Simulation summary

- bare Ru(0001) surface, reaction Hf(NMe2)4 → C8H23HfN4* + H* (by C-H scission; Hf(NMe2)4 = tetrakis(dimethylamido)hafnium) at a full inhibitor layer of aniline (bound by aniline → C6H6N* + ½ H2; 1.9 per nm²), less one molecule per cell,, 1.57 nm² surface unit cell: optB88-vdW//r2SCAN+rVV10 (remark: not checked against measurements) transition-state energy referenced to the reactants at infinite separation -1.80 eV, surface reaction barrier starting from the adsorbed state 0.55 eV, change in transition-state energy on inhibition, inhibited minus uninhibited, most favourable site on each surface 0.93 eV, energy of the adsorbed products relative to the separated reactants -2.77 eV
- bare Pt(111) surface, reaction Ru(tmm)(CO)3 → Ru(tmm)(CO)2* + CO* (Ru(tmm)(CO)3 = tricarbonyl(trimethylenemethane)ruthenium) at a full inhibitor layer of ethanol (bound by EtOH → C2H5O* + ½ H2; 4.2 per nm²), less one molecule per cell,, 1.67 nm² surface unit cell: optB88-vdW//r2SCAN+rVV10 (remark: not checked against measurements; the top may be a constrained point on the way into the layer) transition-state energy referenced to the reactants at infinite separation 0.33 eV, change in transition-state energy on inhibition, inhibited minus uninhibited, most favourable site on each surface 3.36 eV
- amorphous Si3N4 with 4.3 NH2 and 4.3 NH per nm², reaction [C2H3O2]* + Ru(tmm)(CO)3 → [C2H3O2]Ru(tmm)(CO)2* + CO (Ru(tmm)(CO)3 = tricarbonyl(trimethylenemethane)ruthenium) at a full inhibitor layer of acetic acid (bound by AcOH + NH2* → C2H3O2* + NH3; 4.3 per nm²), less one molecule per cell,, 1.16 nm² cell: HSE06-D3(BJ)//r2SCAN+rVV10 (remark: not checked against measurements; an unconfirmed saddle; its edge-sharing tetrahedra may be unusually reactive; one patch of a glass that a learned potential made; the slab has a lower form) transition-state energy referenced to the reactants at infinite separation 1.09 eV, surface reaction barrier starting from the adsorbed state 1.76 eV
- amorphous SiO2 with 4.1 OH per nm², reaction [C11H19O2]* + HfCp(NMe2)3 → NMe2* + [C11H19O2]Hf(C5H5)(NMe2)2* (HfCp(NMe2)3 = (cyclopentadienyl)tris(dimethylamido)hafnium) at a full inhibitor layer of 2,2,6,6-tetramethyl-3,5-heptanedione (enol) (bound by Hthd + OH* → C11H19O2* + H2O; 1.4 per nm²), less one molecule per cell,, 1.45 nm² cell: ωB97M-V//r2SCAN+rVV10 (remark: not checked against measurements; an unconfirmed saddle; one patch of a glass that a learned potential made; the slab has a lower form) transition-state energy referenced to the reactants at infinite separation 1.48 eV, surface reaction barrier starting from the adsorbed state 2.61 eV
- amorphous Al2O3 with 7.2 OH per nm², reaction O-H* + MoO2Br2 → O-MoO2Br* + HBr at a full inhibitor layer of bis(dimethylamino)dimethylsilane (bound by SiMe2(NMe2)2 + H* → SiC4H12N* + C2H7N; 1.8 per nm²), less one molecule per cell,, 1.11 nm² cell: HSE06-D3(BJ)//r2SCAN+rVV10 (remark: not checked against measurements; one patch of a glass that a learned potential made; the slab has a lower form) transition-state energy referenced to the reactants at infinite separation -1.02 eV, surface reaction barrier starting from the adsorbed state 0.72 eV, change in transition-state energy on inhibition, inhibited minus uninhibited, most favourable site on each surface 0.14 eV, energy of the adsorbed products relative to the separated reactants -1.50 eV, reaction energy from the separated reactants to the separated products -1.05 eV
- pristine TiN(100), reaction [C4H9S]* + Mo(NtBu)2(NMe2)2 → NMe2* + [C4H9S]Mo(NtBu)2(NMe2) (Mo(NtBu)2(NMe2)2 = bis(tert-butylimido)bis(dimethylamido)molybdenum) at a full inhibitor layer of butanethiol (bound by BuSH → C4H9S* + ½ H2; 5.6 per nm²), 1.78 nm² surface unit cell: r2SCAN+rVV10 (remark: not checked against measurements; from a constrained structure, not a true saddle; the reference layer relaxed to a lower form) transition-state energy referenced to the reactants at infinite separation 7.64 eV, surface reaction barrier starting from the adsorbed state 8.22 eV
- bare W(110), reaction [C4H10O3P]H* + Hf(NMe2)4 → [C4H10O3P]Hf(NMe2)3* + HNMe2 (Hf(NMe2)4 = tetrakis(dimethylamido)hafnium) at a full inhibitor layer of butylphosphonic acid (bound by BuPO3H2 → PC4H10O3* + ½ H2; 5.4 per nm²), less one molecule per cell,, 1.48 nm² cell: optB88-vdW//r2SCAN+rVV10 (remark: not checked against measurements; the reference layer relaxed to a lower form) transition-state energy referenced to the reactants at infinite separation 0.50 eV, surface reaction barrier starting from the adsorbed state 1.40 eV
- amorphous HfO2 surface with an OH density of 6.7 nm⁻², reaction O-[C4H12NSi]* + HfCpCl3 → O-Hf(C5H5)Cl2* + [C4H12NSi]Cl (HfCpCl3 = trichloro(cyclopentadienyl)hafnium) at a full inhibitor layer of bis(dimethylamino)dimethylsilane (bound by SiMe2(NMe2)2 + H* → SiC4H12N* + C2H7N; 1.7 per nm²), 1.19 nm² surface unit cell: rev-vdW-DF2//r2SCAN+rVV10 (remark: not checked against measurements; an unconfirmed saddle; one patch of a glass that a learned potential made) transition-state energy referenced to the reactants at infinite separation 1.55 eV, surface reaction barrier starting from the adsorbed state 2.04 eV